1. TiWTe4 (Pmn21): r²SCAN+rVV10 (remark: the magnetic order is undecided) magnetization M 0.00 Bohr magnetons per atom
2. Mo₄Ag₁₂O₁₇ (P2/m, monoclinic): r²SCAN+U magnetization M 0.00 Bohr magnetons per atom
3. Ca4Pt (P4/nbm): r2SCAN meta-GGA magnetization M 0.00 Bohr magnetons per atom
4. SnGe2I6 (Fdd2): r²SCAN+rVV10 magnetization M 0.00 Bohr magnetons per atom